| formula | symmetry | system | method | remark | result |
|---|---|---|---|---|---|
| wurtzite GaN | P63mc | Ca on Ga's site next to interstitial F, in its lowest form at each charge | DD-r2SCAN | not checked against measurements | lowest principal value of the elastic dipole (positive if it expands the crystal) (charge -2, Fermi level at the valence band top) 23.0 eV; middle principal value of the elastic dipole (positive if it expands the crystal) (charge -2, Fermi level at the valence band top) 24.5 eV; highest principal value of the elastic dipole (positive if it expands the crystal) (charge -2, Fermi level at the valence band top) 26.8 eV |
| Al2SbAs | P-4m2 | interstitial Cl, an ordered alloy, with the pure elements as reservoirs | rev-vdW-DF2 with HSE06 band edges | a lower state may be missing; not checked against measurements | formation energy with Fermi level in mid gap 0.40 eV; most stable charge with Fermi level in mid gap -1 e |
| N_O defect near the interface between amorphous SiO2 and the amorphous InGaZnO4 beneath it | - | 3.0 Å into the amorphous InGaZnO4 from interface 1, at a site bonded to 1 Ga + 1 In + 2 Zn | HSE | one site in one model; a metastable level; the glass itself may hold the carrier; includes a wider rearrangement of the stack; not converged with the cell's size; an unsure charge correction; its depth differs with its charge; this method missed its lab check | transition level above valence band of amorphous InGaZnO4 (+3/+2) 2.58 eV; transition level below conduction band of amorphous InGaZnO4 (+3/+2) 0.04 eV; transition level above valence band of amorphous SiO2 (+3/+2) 2.95 eV; transition level below conduction band of amorphous SiO2 (+3/+2) 4.52 eV |
| amorphous Ta2O5 | - | reaction Ta-O + CH3OH → Ta-OCH3 + H-O of one molecule with one Ta-O bond, at one 2.11 Å bond picked as typical, with the attacked Ta bonded to 6 O, and the leaving O to 3 Ta at angles of 104° and 127° to the bond | r2SCAN+rVV10 | this method missed its lab check on reaction energies; a learned potential made the glass; other bonds change too; the search is unsure in glasses with a metal; the attacked bond doesn't fully break; includes a lasting rearrangement of the glass | reaction energy (from the free gas and the empty glass, negative if favourable) 1.47 eV |
| the reaction HfH(NH2)Cl* → HfH(NH2)* + Cl* on Hf/N-terminated HfN(100) | - | - | RPBE//rev-vdW-DF2 | this method puts whole depositions too far uphill | reaction energy (each species adsorbed separately) 0.24 eV |
| rhombohedral BaTiO3 | - | Si-on-O substitution | HSE | the host's gap is unsure | transition level above valence band (+4/+2) 3.35 eV; transition level below conduction band (+4/+2) 0.81 eV; transition level above valence band (+2/0) 3.80 eV; transition level below conduction band (+2/0) 0.36 eV |
| the reactant complex of the gas-phase protolysis IrCl(CO)3 + HN(CH3)2 → Ir(N(CH3)2)(CO)3 + HCl | - | singlet | PBE0-D3(BJ)//ωB97X-D3(BJ) | not checked against measurements | enthalpy at 298 K relative to the separated reactants -39.9 kJ/mol |
| reaction NiCp(NO)* → Ni(Cp)* + NO* on Ni-terminated δ-Ni2Si(100) (axes b < a < c) precovered with 22.9 Ni per nm² | - | 1.05 nm² cell | optB88-vdW//rev-vdW-DF2 | the same calculation in rev-vdW-DF2 missed its lab check on clean surfaces' barriers; the barrier may be too high, as the path starts above the reactants' lowest state; the program warned about an electronic state; only an estimate, as no saddle converged | activation barrier from the adsorbed reactant 0.45 eV; energy of the transition state relative to the gas-phase reactant -3.28 eV; energy of the transition state less that on the clean surface, both relative to the gas -1.01 eV |
| reaction Rh(CH2CHCH2)* → Rh* + CH2CHCH2* on Al/Rh-terminated RhAl(110) precovered with 3.0 Cl per nm² | - | 1.01 nm² cell | harmonic transition-state theory on RPBE//rev-vdW-DF2 | DFT didn't follow the whole path | log10 of the backward rate constant in s⁻¹ (300 °C, per site at unit coverages) 5.3 |
| the reaction SiH3CH3* → SiH2CH3* + H* on Si-terminated IrSi(011) (axes b < a < c) precovered with 5.1 F per nm² | - | 1.57 nm² cell | harmonic transition-state theory on r2SCAN+rVV10//rev-vdW-DF2 | the same calculation in rev-vdW-DF2 missed its lab check on clean surfaces' barriers; it may split as it lands | log10 of the forward rate constant in s⁻¹ (200 °C) 11.7; log10 of the forward rate constant in s⁻¹ (300 °C) 11.8; log10 of the forward rate constant in s⁻¹ (400 °C) 11.8 |
| zinc blende ZnO with Na on 25% of the cation sites and Al on 25% of the cation sites | - | stress-free, one quasi-random Zn24Na12Al12O48 cell | r2SCAN+rVV10 | not checked against measurements | energy relative to the wurtzite phase 32.1 meV per formula unit |
| the aqueous cleavage of the Ge-Ge bond of Ge(GeH3)(OH)2-GeH3 (a cluster model of germanium) by water | - | 1 further explicit water, in pure water, an alternative to the lowest path found, direct path with no adduct | ωB97M-V/SMD//B3LYP-D4 | this method missed its lab check; ωB97M-V's barriers for Ge and SiGe are far above those from measured etch rates | Gibbs energy barrier at 25 °C (largest rise from the reactants or any minimum reached first) 158.6 kJ/mol |